Crystal	Symmetry	Case	Method	Remark	²⁹Si Fermi contact term [MHz]	Anisotropic ²⁹Si hyperfine constant b (A∥ = a + 2b) [MHz]
beta-Si3N4	P63/m	vacancy of N, charge 0, spin 1/2, on the N site with 3 Si at a mean 1.73 Å, about Cs symmetry, nucleus: Si with 3 N at 1.75 to 1.77 Å, 2.99 Å from the atom with the most spin	r2SCAN on HSE06 geometries	the isotropic part lacks core polarization	-80.9	-10.1
4H-SiC	-	V_Si–F_C center, 4H polytype, charge -2, spin 1/2, on the hexagonal site of Si and the quasi-cubic site of C, about C1 symmetry, nucleus: Si with 4 C at 1.83 to 1.92 Å, 1.83 Å from the atom with the most spin	r2SCAN on HSE06 geometries	the isotropic part lacks core polarization	30.5	0.83
diamond cubic Si	Fd-3m	interstitial vanadium (V, which isn't a vacancy), charge +2, spin 3/2, about Td symmetry, nucleus: Si with 4 Si at 2.35 to 2.36 Å, 6.09 Å from the atom with the most spin, mean of 24 alike	DD-PBE0 on HSE06 geometries	the isotropic part lacks core polarization	-0.77	-0.16
alpha-quartz SiO2	No. 154	Sn_Si–F_O center, charge 0, spin 1/2, about C1 symmetry, nucleus: Si with 4 O at 1.59 to 1.62 Å, 3.31 Å from the atom with the most spin	r2SCAN on HSE06 geometries	the isotropic part lacks core polarization	-6.24	-1.35